{"formula": "cristobalite-like germanium(IV) selenide", "sg": "I-42d, #122", "case": "Ti_Ge, growth conditions chosen to minimise the dopant's formation energy, chemical potentials of -3.93 eV (Ti) and -0.9 eV (Ge) referenced to the elements", "xc": "r²SCAN+rVV10 with HSE06 band edges", "remark": "not checked against measurements", "formation energy in the +2 charge state with the Fermi level at the valence band maximum [eV]": 1.79, "formation energy in the 0 charge state with the Fermi level at the valence band maximum [eV]": 1.03, "formation energy in the -1 charge state with the Fermi level at the valence band maximum [eV]": 2.70, "formation energy in the -2 charge state with the Fermi level at the valence band maximum [eV]": 4.58, "defect formation energy with EF halfway between the VBM and CBM [eV]": 1.03}
{"formula": "rutile germanium(IV) oxide", "case": "cerium atom occupying a germanium lattice site, optimal growth conditions for doping, Ce at -8.97 eV and Ge at -3.25 eV on a chemical-potential scale where the pure elements are 0", "xc": "r²SCAN with HSE06 band edges + a polaron self-interaction correction", "remark": "not checked against measurements", "formation energy in the +1 charge state with the Fermi level at the valence band maximum [eV]": 3.35}
{"formula": "anatase titanium(IV) oxide", "case": "C_O, growth conditions chosen to minimise the dopant's formation energy, chemical potentials of 0 eV (C) and -3.96 eV (O) referenced to the elements", "xc": "r²SCAN with HSE06 band edges", "remark": "not checked against measurements", "formation energy in the -2 charge state with the Fermi level at the valence band maximum [eV]": 9.21}
{"formula": "HfSiO4", "sg": "I41/amd", "case": "Zn on Si's site, in the growth that favours it most, with chemical potentials relative to the elements of -2.18 eV for Zn and -7.1 eV for Si", "xc": "r²SCAN with HSE06 band edges + a polaron self-interaction correction", "remark": "not checked against measurements", "formation energy in the -1 charge state with the Fermi level at the valence band maximum [eV]": 5.91}